Simulation summary

We ran BEEF-vdW on the point defect Mo(Cr) in CrRh7 (Fm-3m) (1/4 substitution) (remark: doubtful) and found that its total magnetic moment per cell is 6.33 Bohr magnetons.

When Sb substituting for Sn in HfTaSn2S8 (C2/m) (1 in 4) is calculated with r2SCAN+D3(BJ), the density of states N(E) averaged over approximately EF ± 0.4 eV is 0.296 states/eV per atom.